1. Ag3AsS3 [R3c]: r²SCAN lattice parameter a 10.72 Å, c lattice constant 9.150 Å; vs experimental value: a = 10.8, c = 8.69 Å (298 K)